Crystal & Space group & Method & Mean Bader basin volume (Sc) [Å³] & Mean Bader basin volume (Ni) [Å³] & Mean Bader basin volume (Si) [Å³] \\
\hline
Ni2 Sc3 Si4 & No. 62 & DFT-r2SCAN & 10.9 & 15.0 & 18.7 \\